Q: What does RPBE on r²SCAN geometries give for an extra Pd atom in amorphous Ni50Ta50 (relaxed from the largest voids, mean over sites) (remark: the same calculation in r2SCAN missed its lab check; a learned potential made the glass; single hops understate the barrier to diffusion)?
A: The lowest hopping barrier (single jump) is 1.58 eV.

Task: estimate the r²SCAN+rVV10//rev-vdW-DF2 result for Si(CH3)3(OC(CH3)(CHC(CH3)(O))) adsorbed on Pt(111) (remark: the same calculation in rev-vdW-DF2 missed its lab check).
Answer: energy of adsorption (negative = exothermic) -2.32 eV and formation energy referenced to gas-phase CH4, H2O, SiH4 and H2 4.13 eV

Task: estimate the r²SCAN result for Si-site Mn at the (111) twin boundary in NiSi (MnP structure type) (replacing the most tightly squeezed silicon atom, one solute atom for every 1.14 nm²) (remark: not checked against measurements).
Answer: solute segregation energy, referenced to a substitutional site in bulk NiSi (negative values favour segregation) 0.12 eV

Task: estimate the r²SCAN on r²SCAN+rVV10 geometries result for an unsupported 8-cation-layer (011) slab cleaved from ferroelectric o-Hf0.5Zr0.5O2 (Pca21) (polar axis c, alternate Hf and Zr planes, termination 1 × (3 O → 2 N) on each side per 37 Å² cell) (remark: not checked against measurements; includes the effect of the field from its faces' net charge; the bare film is only metastable).
Answer: substitution energy relative to the bare film per 3 O replaced with 2 N, with NH3 as reactant and H2O as product (negative if favourable) 4.126 eV

Task: estimate the RPBE on r²SCAN+rVV10 geometries result for a ferroelectric Pca2_1 Hf0.5Zr0.5O2(001) film sandwiched between W(110) electrodes under short-circuit conditions (8 cation planes thick, ordered alloy, bcc W strained to fit the film, abrupt single-domain model, polarization counted from cubic fluorite, with 1 O removed for each outermost cation at its top interface, at the top electrode) (remark: the same calculation in r2SCAN+rVV10 missed its lab check; includes any change in the interface's bonding).
Answer: ferroelectric modulation of the electron barrier height (polarisation away from minus towards the electrode) 0.84 eV

Q: What does transition-state theory with Eckart tunneling on r²SCAN-D4//ωB97X-D3(BJ) give for the vapor-phase ligand metathesis of SiF4 with TiCl4 giving SiClF3 and TiCl3F (remark: not checked against measurements)?
A: The log10 of the high-pressure-limit rate constant (cm³ molecule⁻¹ s⁻¹) at 100 °C is -26.5, the log10 of the high-pressure-limit rate constant (cm³ molecule⁻¹ s⁻¹) at 200 °C is -23.8, the log10 of the high-pressure-limit rate constant (cm³ molecule⁻¹ s⁻¹) at 300 °C is -22.1 and the log10 of the high-pressure-limit rate constant (cm³ molecule⁻¹ s⁻¹) at 400 °C is -20.8.

Q: What does transition-state theory on HSE06-D3(BJ)//r²SCAN+rVV10 give for the etch step (*Ge)(*Si)(*SiH)Ge(OH) + H2O(g) → (*Ge)(*Si)Ge(OH)2 + *SiH2 (H2O breaking the Ge-Si dimer bond) on dimerized Si0.5Ge0.5(100)-(2×1) with all dimer atoms singly capped by hydrogen (at the Ge initially bonded to O (1.81 Å), Si (2.40 Å), Si (2.48 Å) and Ge (2.45 Å), breaking its 2.48 Å bond, 1.22 nm² cell) (remark: r2SCAN+rVV10 missed its lab check on barriers; one random arrangement of the alloy)?
A: The log₁₀[r(1 Torr, 25 °C)/s⁻¹] for reaction from the gas phase (r per free site) is -14.7, the log₁₀[r(1 Torr, 250 °C)/s⁻¹] for reaction from the gas phase (r per free site) is -7.4, the log₁₀[r(1 Torr, 600 °C)/s⁻¹] for reaction from the gas phase (r per free site) is -3.4, the log10 k (k in s⁻¹, reaction from the adsorbed state, 25 °C) is -11.7, the log10 k (k in s⁻¹, reaction from the adsorbed state, 250 °C) is -1.6 and the log10 k (k in s⁻¹, reaction from the adsorbed state, 600 °C) is 3.7.

Q: What does r²SCAN+rVV10 give for the reaction O-H* + SiH3(NiPr2) → O-SiH3* + HNiPr2 (first ligand exchange) on chlorinated α-Al2O3(0001) (terminal Cl: 5.1 per nm², bridging OH: 5.1 per nm²) (slab model with a 1.37 nm² lateral cell)?
A: The formed Si-O bond length in the final state (FS) is 1.74 Å.

Q: What does r²SCAN give for an additional atom of manganese in dinickel silicide (Ni2Si) (Pnma) (in a Ni site, the original Ni pushed off it)?
A: The Bader charge on Mn is 0.74 e, the local magnetic moment on Mn is 3.34 μ_B, the defect relaxation volume is 21.9 Å³, the closest Mn-Si contact is 2.45 Å and the closest Mn-Ni contact is 2.59 Å.

Q: What does r²SCAN on HSE06 geometries give for a defect pair of a C-on-Si antisite and a C-on-Si antisite in 4H-silicon carbide (P63mc) (4H polytype, charge +1, spin 1/2, on the quasi-cubic site of Si and the quasi-cubic site of Si, about C1 symmetry, nucleus: C with 4 Si at 1.87 to 1.90 Å, 2.92 Å from the atom with the most spin)?
A: The N↑ − N↓ in the atom's Voronoi cell is 0.043 electrons.

Task: estimate the HSE06 on r²SCAN+rVV10 geometries result for polar o-phase (Pca21) Hf0.5Zr0.5O2 containing uncompensated O vacancies at a site concentration of 1.56% ((111) layer, -2% biaxial strain, one quasi-random Hf16Zr16O63 structure, lowest polarization-inversion path found with no constraint on the path, 32 formula units).
Answer: calculated electronic band gap (at the transition state) 2.57 eV

Q: What does r²SCAN give for a defect pair of a Mo-for-In substitution and an O self-interstitial in bixbyite indium sesquioxide (most stable geometry for each charge state) (remark: not checked against measurements)?
A: The algebraically smallest eigenvalue of P_ij, the elastic dipole tensor, in the +1 charge state with E_F at the valence-band edge (positive if the crystal expands) is -1.8 eV, the P_2 (principal elastic dipole components ordered P_1 ≤ P_2 ≤ P_3, positive = expansive), q = +1, E_F = E_VBM is 3.2 eV and the elastic dipole tensor, max. principal value (q = +1, E_F at VBM, > 0 for expansion) is 5.1 eV.

Task: estimate the r²SCAN+rVV10 result for a bilayer of GaSe-type Ga2SeTe (Se-Ga-Ga-Te from the bottom) in AbbA BccB stacking (sites lettered from the bottom, anions in capitals) (remark: not checked against measurements).
Answer: zone-center VBM energy with the top-side vacuum level set to zero -5.065 eV, fraction of the VBM probability density in layer 1 from the bottom 100 %, fraction of the VBM probability density in layer 2 from the bottom 0.00 %, conduction band edge at Γ with respect to the vacuum level above the slab -3.696 eV, wavefunction weight on layer 1 from the bottom at the conduction band edge E_c 18 % and wavefunction weight on layer 2 from the bottom at the conduction band edge E_c 82 %

Task: estimate the harmonic transition-state theory on rev-vdW-DF2 result for the reaction CoCp(CO)2* → Co(cyclo[CCHCHCHCH])(CO)2* + H* on Si-terminated CoSi2(111) precovered with 3.4 (Cp) per nm² (slab area 1.49 × 10⁻¹⁴ cm² per cell) (remark: this method missed its lab check on clean surfaces' barriers; the barrier may be far too high, as the path may not begin at the reactant's lowest pose; the surface itself rearranges; the layer rearranges into a higher form than its reference, and a lower one may exist; the search may have missed a lower arrangement of the layer; may be too fast, as any rise to the separated fragments isn't counted).
Answer: log10 of the rate constant of the forward reaction in s⁻¹ at 200 °C -8.3, log10 of the rate constant of the forward reaction in s⁻¹ at 300 °C -5.2, log10 of the rate constant of the forward reaction in s⁻¹ at 400 °C -3.0 and log10 of the reactive sticking probability at 300 °C, assuming no blocking by the layer -17.2

Task: estimate the RPBE result for zinc(II) oxide (ZnO) (P63mc) (WZ, isotropic in-plane tensile strain in (0001), out-of-plane σ_zz = 0) (remark: not checked against measurements).
Answer: biaxial σ_ideal (true stress, first peak) 11.0 GPa and biaxial engineering strain ε_peak corresponding to the peak stress 8 %

Task: estimate the r²SCAN result for an In atom (with a share of the trapped electrons; neighbours O at 2.09, 2.20, 2.31 and 2.32 Å; nearest metal In at 2.89 Å; 2.71 Å from the defect) at interstitial H (charge -1; as a hydroxyl; nearest metals Ga at 2.5 Å, In at 2.7 Å, In at 2.9 Å, In at 2.9 Å and In at 2.9 Å) in amorphous In-Ga-Zn oxide (In:Ga:Zn = 10:1:1) (remark: not checked against measurements; a learned potential made the glass; metals trap two of the electrons, and in HSE06 such forms are almost never as stable as charge +1; without the cell's charged background, about 0.2 eV higher per unit of positive charge; with the core hole its sign may differ).
Answer: In 1s BE shift (initial state only) vs. mean In BE of the defect-free film 0.22 eV and initial-state ΔBE(In 1s) vs. the same atom without the defect 0.02 eV

Task: estimate the rev-vdW-DF2 result for the conversion of surface-bound BH3 to surface-bound BH2 and one H adatom on Ir(111) with acac preadsorbed at an areal density of 1.9 nm⁻² (1.61 nm² cell, acac: acetylacetonate) (remark: this method missed its lab check on clean surfaces' barriers; the saddle is mainly another motion than the bond's breaking; the clean surface's cell may differ in width; the clean surface's value is doubtful; further bonds break past the saddle).
Answer: difference in gas-referenced transition-state energy between the covered and clean surfaces (covered − clean) 0.15 eV

Q: What does r²SCAN give for a defect pair of a N-for-P substitution and a P vacancy in indium(III) phosphide (InP) (charge +1, C1 symmetry, local vibrational mode: the 3rd highest of 3) (remark: the structure may be metastable in r2SCAN)?
A: The mode frequency (harmonic) is 396 1/cm, the ω_harm (64-site cell, 1 k-point) is 403 1/cm and the harmonic LVM frequency (defect nitrogen as ¹⁵N instead of ¹⁴N) is 383 1/cm.

Q: What does rev-vdW-DF2 give for the reaction NbBr5* → NbBr4* + Br* on Si-terminated NbSi2(10-12) precovered with 16.9 Nb per nm² (1.53 nm² cell) (remark: this method missed its lab check on clean surfaces' barriers; the surface itself rearranges; a bond is so stretched that an adsorbate may be little more than its pieces; the layer rearranges into a lower form than its reference; an adsorbed state may be short-lived; it may split as it lands; counts from the reactant's rearranged layer; the layer is metastable; only an estimate, as no saddle converged; the top lies below the separated reactants or products)?
A: The activation energy from the adsorbed reactant is -0.05 eV.

Task: estimate the HSE06 result for a Ge vacancy near the interface of SiO2 on relaxed Si0.25Ge0.75(001) (2.1 Å into the Si0.25Ge0.75 from interface 2, at a site bonded to 2 Ge + 2 Si) (remark: one site in one model).
Answer: total spin magnetisation in charge state +1 1 μ_B, shortest interatomic distance across the vacant site, Si-Ge, for charge state q = +1 2.54 Å and Hirshfeld spin on the main spin-bearing atom, Ge, q = +1 0.43 μ_B

Q: What does r²SCAN+rVV10 give for the short-circuited Pt/BaTiO3/Pt heterostructure (tetragonal P4mm film, all layers (001)-oriented) (17 cation planes thick, ending in BaO, fcc Pt strained to fit the film, abrupt single-domain model, with La in place of all the outermost cations at its top interface, polarized away from the top interface, at the interface that the polarization points toward) (remark: not checked against measurements)?
A: The Ba(film)–Pt(electrode) contacts per unit interface area is 31.8 per nm², the smallest interatomic separation between film-side Ba and electrode-side Pt is 3.18 Å and the ⟨d⟩ of Ba(film)–Pt(electrode) contacts is 3.98 Å.

Task: estimate the rev-vdW-DF2 result for the band of the O-H stretch of OH bonded to Al and Hf (one mode per cell) at the reacting site after the step O-H* + AlMe3 → O-AlMe2* + CH4 on hydroxylated m-HfO2(-111) with 2.3 terminal and 2.3 bridging OH groups per nm² (computational cell 1.3 nm² in area) (remark: not checked against measurements; the product may have lower forms).
Answer: per-cell infrared absorption intensity for light polarized normal to the surface 1.0 km/mol

Q: What does r²SCAN on HSE06 geometries give for an Ir-for-Ti substitution in rutile titania (charge +1, spin 1, about D2h symmetry, nucleus: Ti with 6 O at 1.88 to 2.05 Å, 3.61 Å from the atom with the most spin, mean of 4 alike) (remark: hardly checked against measurements for such a metal; in a test radical the isotropic part was over 25% off the all-electron value)?
A: The ⁴⁷Ti isotropic hyperfine coupling constant is -0.14 MHz and the A_dip(⁴⁷Ti) (A∥ = A_iso + 2A_dip) is -0.31 MHz.

Q: What does HSE06 on r²SCAN geometries give for 4H-SiC (space group P6₃mc) in which Pb replaces 6.25% of the Si atoms (3.0×10²¹ cm⁻³) (ordered neutral h-site dopants, 4 C neighbors, undoped-host lattice (r2SCAN), site sym. 3m, w/o SOC) (remark: not checked against measurements; another form is close in energy, and other methods may prefer it)?
A: The number of free carriers per dopant atom in the host bands is 0.00 and the calculated gap between occupied and unoccupied bands of the doped supercell at the sampled k-points is 2.659 eV.